First-principles data

According to HSE06, CdZn2Se3 in P3m1 (at 3 GPa) has a unit-cell edge length a of 4.057 Å, a length of lattice vector c of 10.04 Å, a ρ_calc of 5.568 g/cc, an average nearest-neighbor distance ⟨d_NN⟩ of 2.458 Å, a distance from selenium to the closest atom in its first coordination shell of 2.424 Å and a longest Se bond length in the first coordination shell of 2.602 Å.